crystal & space group & system & method & result & experiment \\
\hline
monoclinic Mg5TaO3N3 & Cm & gap: HSE06, wavelength: 1550, thickness: 500 & an independent-particle absorption spectrum (r²SCAN+rVV10, shifted to HSE06's gap) & calculated energy of the absorption threshold above the fundamental gap 0.08 eV; refractive index n (λ = 1550 nm) 2.29; optical anisotropy Δn (1550 nm) 0.236 & - \\
cubic Ta2WOs & Fm-3m & - & r²SCAN & magnetization M 0.00 Bohr magnetons per atom & - \\
tetragonal LiV2ReO9 & P4/n & compare: mixture & PBEsol against the same mixture & formation energy with respect to competing phases (PBEsol) 35 meV/atom & - \\
tetragonal Ag2BeGeTe4 & I-4 & gap: HSE06, wavelength: 589, thickness: 500 & an independent-particle absorption spectrum (r²SCAN+rVV10, shifted to HSE06's gap) & calculated energy of the absorption threshold above the fundamental gap 0.35 eV; spread of the absorption onset energy E_onset between polarisations 0.18 eV; abs. coeff. (589 nm) 43.69 per μm; maximum theoretical power conversion efficiency (PCE) of a solar absorber layer 500 nm thick 23.4 %; refractive index n (λ = 589 nm) 3.53; optical anisotropy Δn (589 nm) 1.184 & - \\
rhombohedral KSnF3 & R3c & - & r²SCAN & mass per unit volume 3.62 g/cm^3; cohesive energy 4.02 eV atom⁻¹ & - \\
hexagonal CaMgZn2Si2 & P-6m2 & - & phonons alone in r²SCAN, at 300 K & electronic mean free path ℓ at room temperature calculated with r²SCAN 6.6 nm & - \\
tetragonal Zn5Te4I2 & P-4m2 & - & r²SCAN & DOS effective mass of electrons mde 0.16 m0; effective electron mass mn* in the direction of lowest mass 0.16 m0; electron effective mass in the heaviest direction 0.18 m0; splitting between the lowest and next conduction bands at the conduction band minimum 0.87 eV; hole DOS mass 1.75 m0; hole effective mass in the lightest direction 0.58 m0 & - \\
hexagonal YNiIr3Zn & P-6m2 & - & r²SCAN & magnetization M 0.00 Bohr magnetons per atom & - \\
orthorhombic Cs2SeS & Imm2 & - & r²SCAN+rVV10 & shear modulus 2.5 GPa; E 7 GPa & - \\
orthorhombic InOF & Fddd & - & r²SCAN+rVV10 & mass per unit volume 6.63 g/cm^3; cohesive energy 4.48 eV atom⁻¹ & density 6.6 g/cm³ \\
WMo3C4 & P-6m2 & - & r²SCAN & minimum plasma frequency over all directions 3.56 eV; maximum directional plasma frequency ωp,max 4.07 eV; rms Fermi velocity 5.81 10⁵ m/s; resistivity scaling figure of merit ρ0 × λ 19.1 10⁻¹⁶ Ω m²; resistivity times electron mean free path along the axis where the product is smallest 17.7 10⁻¹⁶ Ω m²; resistivity times electron mean free path along the axis where the product is largest 22.6 10⁻¹⁶ Ω m² & - \\
cubic NaBiO3 & Pm-3m & - & r²SCAN & mass per unit volume 6.58 g/cm^3; cohesive energy 3.48 eV atom⁻¹; density of states at the Fermi level 0.341 per eV per atom & NaBiO3 (R-3): density 6.5 g/cm³ (given as relative density) \\
tetragonal NiCuGa & P4mm & - & r²SCAN & volume per atom 11.8 Å³/atom & - \\
monoclinic KLiZn3O4 & Cm & - & a calculation of effective masses (r²SCAN on HSE06's structure, without spin-orbit coupling) & average hole effective mass (r2SCAN) 2.05 m0; DOS effective mass of electrons mde 0.33 m0; effective electron mass mn* in the direction of lowest mass 0.31 m0; electron effective mass in the heaviest direction 0.38 m0; splitting between the lowest and next conduction bands at the conduction band minimum 4.39 eV; hole DOS mass 2.77 m0 & - \\
Ca2TiSi3O10 & P-1 & - & r²SCAN & magnetization M 0.00 Bohr magnetons per atom & - \\
CaNiGe & P4/nmm & - & r²SCAN & magnetization M 0.00 Bohr magnetons per atom & - \\
monoclinic NbOF2 & C2 & gap: HSE06, wavelength: 589, thickness: 500 & an independent-particle absorption spectrum (r²SCAN, shifted to HSE06's gap) & calculated energy of the absorption threshold above the fundamental gap 0.09 eV; refractive index n (λ = 589 nm) 2.17; optical anisotropy Δn (589 nm) 0.891 & - \\
trigonal Lu5BCF & P-3m1 & - & r²SCAN & enthalpy of formation -1.02 eV atom⁻¹ & - \\
rhombohedral Zr2ONCl2 & R3m & - & rev-vdW-DF2 & enthalpy of formation -2.33 eV atom⁻¹ & - \\
orthorhombic NbO2Cl & Pnma & - & r²SCAN+rVV10 & enthalpy of formation -2.52 eV atom⁻¹ & - \\
B20 PdAl & - & - & r²SCAN, from the optical spectrum & conduction-electron plasma energy 4.24 eV & - \\
hexagonal BaAu2H2 & P6/mmm & - & a learned potential, on a structure that the potential relaxed and DFT didn't & mean atomic volume of the structure optimised with a machine-learned potential and not with DFT 16.12 Å³/atom; E_f (MLIP energy and geometry, not DFT-relaxed) -0.317 eV atom⁻¹; MLIP energy above competing phases (MLIP-relaxed structure, no DFT relaxation) 99 meV/atom & - \\
triclinic H8Si7O3F6 & P1 & - & r²SCAN+rVV10 & volume per atom 14.6 Å³/atom & - \\
tetragonal zircon BiVO4 & I41/amd & share: 15 & HSE06 with 15% exact exchange & Eg (HSE06, α = 15%) 3.27 eV & - \\